{"compound": "C16H40Br6Mg4O5", "space_group": "I-4", "method": "r2SCAN+rVV10 shifted to the HSE06 gap", "direct absorption edge (α = 1 μm⁻¹) [eV]": 6.52, "calculated absorption threshold measured from the band-gap energy [eV]": 0.04, "direct absorption edge (α = 10 μm⁻¹) [eV]": 7.24, "α_dir(589 nm) [per μm]": 0.00, "photovoltaic efficiency limit of a 0.5 μm film from direct optical transitions [%]": 0.0}
{"compound": "MnNi6Zn2", "space_group": "Fmmm", "method": "r2SCAN", "manganese electric field gradient (Vzz) [×10²¹ V/m²]": -2.16, "asymmetry parameter of the electric field gradient at Mn": 0.14, "absolute value of the nuclear quadrupole coupling constant of manganese [MHz]": 17.2, "highest pure quadrupole resonance frequency of manganese [MHz]": 5.14, "zinc electric field gradient (Vzz) [×10²¹ V/m²]": -1.27, "asymmetry parameter of the electric field gradient at Zn": 0.04}
{"compound": "SnV2(PO4)3", "space_group": "C2", "method": "r2SCAN+U", "mean atomic volume [A^3/atom]": 13.1}
{"compound": "(VO)3(AsO4)2·2H2O", "space_group": "P-1", "method": "r2SCAN+U", "pressure derivative of the band gap [meV/GPa]": -12.7, "calculated ∂Eg/∂(ln V) [eV]": 0.94, "calculated derivative of the smallest direct gap with respect to ln V [eV]": 0.96, "d ln μ/d ln V of the magnetic moment μ": 0.22, "bulk modulus [GPa]": 74.2}